DFT results

Calculations on the reaction O-H* + ZnEt2 → O-ZnEt* + C2H6 (ZnEt2 = diethylzinc) at a full inhibitor layer of (dimethylamino)trimethylsilane (bound by SiMe3(NMe2) + H* → SiC3H9* + C2H7N; 2.8 per nm²), less one molecule per cell, on amorphous SiO2 with 4.1 OH per nm² (1.45 nm² cell, gas at 10 Pa) with transition-state theory on r2SCAN+rVV10 (remark: not checked against measurements; one patch of a glass that a learned potential made; the slab has a lower form; with estimated vibrations) yield a log10 of the rate constant of desorption of the gaseous product in s⁻¹ (250 °C) of 11.4 and a log10 of the reaction probability per collision (250 °C) of -6.4.
Calculations on SiBr3I adsorbed on Mo/Si-terminated tetragonal MoSi2(110) with detailed balance with unit sticking on optB88-vdW//rev-vdW-DF2 (remark: the same calculation in rev-vdW-DF2 missed its lab check on binding energies) yield a log10 of the desorption rate constant in s⁻¹ (200 °C) of -11.9, a log10 of the desorption rate constant in s⁻¹ (300 °C) of -6.9 and a log10 of the desorption rate constant in s⁻¹ (400 °C) of -3.5.
With r2SCAN + T-matrix and Boltzmann transport, we obtain for Si on the Al site in α-Al$_2$O$_3$ in R$\bar{3}$c (charge state -1, free-carrier scattering neglected, defect concentration 1 × 10²⁰ cm⁻³) (remark: this method missed its lab check on dopants that give free carriers; the defect's scattering is probably a little low) a mean phonon-defect scattering rate from the force-constant change alone (2 THz) of 1.4 ns⁻¹, a mean phonon-defect scattering rate from the force-constant change alone (3 THz) of 8.7 ns⁻¹, a mean phonon-defect scattering rate from the force-constant change alone (4 THz) of 45 ns⁻¹, a mean phonon-defect scattering rate from the force-constant change alone (6 THz) of 240 ns⁻¹, a mean phonon-defect scattering rate from the force-constant change alone (8 THz) of 190 ns⁻¹ and a mean phonon-defect scattering rate from the force-constant change alone (12 THz) of 190 ns⁻¹.
Calculations on the gas-phase dissociative electron attachment e⁻ + CrH → Cr + H⁻ with ωB97M-V//ωB97X-D3(BJ) (remark: not checked against measurements) yield a thermochemical threshold energy at 0 K of 1.49 eV.
Calculations on the reaction Si-CH3 + NH3 → Si-NH2 + CH4 of one molecule with one Si-CH3 bond in amorphous Si$_{36}$N$_{22}$C$_{28}$H$_{54}$ (SiCN:H, [H] = 39 at.%) (attack on Si bonded to 2 N and 2 C, cleaving one 1.85 Å bond to C that carries 3 H and 1 Si, at 108°, 110° and 114° to that bond, site chosen for low product energy) with r2SCAN+rVV10 (remark: barely checked against measurements; the glass is a bond-switching model; probably about 0.2 eV too low, to judge by coupled cluster on molecules) yield a transition-state energy (relative to the free gas and the empty glass) of 3.39 eV and an activation barrier (from the molecule's lowest state beside the bond) of 3.72 eV.
With transition-state theory on rev-vdW-DF2//r2SCAN+rVV10, we obtain for the reaction C3H9Si* + H2O → C3H10OSi + H* at a full inhibitor layer of (dimethylamino)trimethylsilane (bound by SiMe3(NMe2) + H* → SiC3H9* + C2H7N; 3.0 per nm²) on hydroxylated m-ZrO$_2$($\bar{1}$11) surface (4.5 bridging OH/nm²) (surface cell area 1.33 nm², p = 10 Pa) (remark: r2SCAN+rVV10 missed its lab check on layers' densities and losses; a lower path may exist; with estimated vibrations) a log10 of the rate constant of the reaction from the adsorbed state in s⁻¹ (250 °C) of 1.0.
With DFT-r2SCAN, we obtain for an O atom (bonded to 2 Ga and 1 Zn; 2.72 Å from the defect) at interstitial H (charge +1; as a hydroxyl; nearest metals In at 2.6 Å, In at 2.7 Å, Ga at 3.0 Å, Ga at 3.1 Å and Zn at 3.1 Å) in amorphous InGaZnO$_4$ with a low mass density of 5.24 g cm⁻³ (remark: such values missed their lab check; a learned potential made the glass) a quadrupole coupling C_Q of ¹⁷O of 4.71 MHz and a field-gradient asymmetry η of 0.47.
With DFT-r2SCAN, we obtain for Cd on the Hf site in m-HfO$_2$ (total magnetic moment 0 μB for q = 0 and 1 μB for q = -1) (remark: one charge is never the lowest (negative U); one vibration describes it poorly; such values missed their lab check) an effective phonon energy (charge 0, along the 0/-1 configuration coordinate) of 68 meV, a Huang Rhys factor (charge -1, from the geometry of charge 0) of 160 and an effective phonon energy (charge -1, along the 0/-1 configuration coordinate) of 23 meV.
With DFT-r2SCAN, we obtain for NiAl in Pm$\bar{3}$m (relaxed [100] tensile loading at a fixed hydrostatic pressure of 8 GPa, with the pressurized crystal as the stress and strain reference) (remark: past the first instability in r2SCAN) a strain enthalpy (at 70% tensile strain) of 1172.5 meV/atom.
Calculations on the gas-phase reaction WMe5 → WMe4 + Me with ωB97M-V//PBE0-D3(BJ) yield a bond dissociation enthalpy at 298 K of 167.6 kJ/mol, a Gibbs energy of reaction at 298 K and 1 bar of 123 kJ/mol, a Gibbs energy of reaction at 500 K and 1 bar of 91 kJ/mol and a Gibbs energy of reaction at 700 K and 1 bar of 60 kJ/mol.
With RPBE//rev-vdW-DF2, we obtain for the elementary step WOI* + * → WO* + I* on W(110) (remark: the top lies below the separated reactants or products) an activation barrier from the adsorbed reactant of 0.34 eV.
Calculations on the reaction [C5H14NSi]* + HfCp2Cl2 → Cl* + [C5H14NSi]Hf(C5H5)2Cl* (HfCp2Cl2 = dichlorobis(cyclopentadienyl)hafnium) at a full inhibitor layer of (dimethylamino)trimethylsilane (bound by SiMe3(NMe2) → SiC5H14N* + ½ H2; 1.9 per nm²) on bare Ru(0001) (1.57 nm² cell) with rev-vdW-DF2//r2SCAN+rVV10 (remark: not checked against measurements) yield a reaction energy (from the separated reactants to the adsorbed products) of 0.20 eV.